monoclinic Nb₄W₃Mo₄ (space group C2/m) by r²SCAN -> CIELAB lightness L* 81, CIELAB a* 2, CIELAB b* -1, CIE 1976 a,b chroma 3
tetragonal GdRh₂Si₂ (space group I4/mmm) by r²SCAN -> CIELAB lightness L* 77, CIELAB a* -3, CIELAB b* 9, CIE 1976 a,b chroma 10
Y2Ni3ZnSi4 (space group P-4m2) by r²SCAN -> CIELAB lightness L* 73, CIELAB a* -1, CIELAB b* 0.00, CIE 1976 a,b chroma 1
monoclinic LaNiIn (space group C2/m) by r²SCAN -> CIELAB lightness L* 76, CIELAB a* 3, CIELAB b* -2, CIE 1976 a,b chroma 4
orthorhombic Li₂La₂Ge₃ (space group Cmcm) by r²SCAN -> CIELAB lightness L* 74, CIELAB a* 0.00, CIELAB b* 1, CIE 1976 a,b chroma 1
tetragonal BaAg₂Sn₂ (space group P4/nmm) by r²SCAN -> CIELAB lightness L* 71, CIELAB a* 13, CIELAB b* -1, CIE 1976 a,b chroma 13
cubic Cu₂PtAl (space group F4̄3m) by r²SCAN -> CIELAB lightness L* 82, CIELAB a* 1, CIELAB b* 11, CIE 1976 a,b chroma 11
Ga5Al (space group Cmmm) by r²SCAN -> CIELAB lightness L* 97, CIELAB a* 0.00, CIELAB b* 0.00, CIE 1976 a,b chroma 0.00